DFT results

crystal, space group, system, functional, remark, result
TaSi, Pnma, -, SCAN, doubtful: it includes the strain energy of another functional's geometry, formation energy -0.32 eV per atom
LaZnSi, I4₁md, -, PET-MAD-S 1.6 (machine-learned potential), -, bulk modulus 60 GPa
OsRuN4, Pmn21, 2 + 2 superlattice, r2SCAN, -, density 10.67 g/cm³; mean distance to the nearest neighbour 1.595 Å; lattice constant a 2.693 Å; lattice constant b 9.811 Å; lattice constant c 4.092 Å; mean distance from Ru to its 6 nearest neighbours 2.088 Å
MgAs₂, I4₁22, -, GLLB-SC, -, computed band gap 1.64 eV
RbKO2, C2/m, 2 + 2 superlattice, HSE06, -, onset of strong absorption (10 per μm) 4.627 eV; reflectance at 589 nm 5.472 %; refractive index at 589 nm 1.611; extinction coefficient at 589 nm 0.000; refractive index at 193 nm 1.622; extinction coefficient at 193 nm 0.138
Pd₄Ag₂ZnHg, Pmma, superlattice with a 2 + 2 repeat, HSE12s, -, volume 16.2 Å³ per atom
PbZnSe₂, -, "freestanding sheet, 180°-twisted bilayer, Se-on-Se stacking", rev-vdW-DF2, -, density of states within about 0.2 eV of the Fermi level 0.370 states/eV per atom; binding energy of the two layers 0.456 J/m²
TiWRu6Al4, Pmmm, 1 + 1 superlattice, PET-MAD-S 1.6 (machine-learned potential), -, formation energy -0.67 eV per atom